DFT results

hydroxyl-covered monoclinic HfO₂(-111) with OH densities of 2.3 nm⁻² (terminal) and 2.3 nm⁻² (bridging), surface O atom (bonded to 2 H and Hf; donating an H bond to F; 0.2 Å above the adsorbate-free surface's top heavy atom) beside intact adsorbed hexafluorobutadiene, surface concentration Γ = 0.76 nm⁻²
functional: r2SCAN ΔSCF on r2SCAN+rVV10 geometries
remark: its lab check passed, but had no case like this; a bond of the surface opens
O 1s BE (vs. E_vac of the adsorbate-free surface, one-point calibration to experiment): 539.10 eV
O 1s BE shift from the substrate signal: 3.90 eV
initial-state term of ΔEB(O 1s) relative to the substrate line: 1.98 eV
core-hole screening contribution to the O 1s BE shift relative to the substrate signal: 1.92 eV